Calculated properties

GGA-PBEsol predicts that Sr6Ag3AlSn2 in C2, No. 5 has a minimum distance from Ag to its nearest neighbors of 2.710 Å and a first-shell Ag bond distance (max.) of 2.934 Å.

r²SCAN predicts that Mg3Pd6Ag2Au in C2/m, No. 12 has a minimum distance from Ag to its nearest neighbors of 2.758 Å and a first-shell Ag bond distance (max.) of 2.954 Å.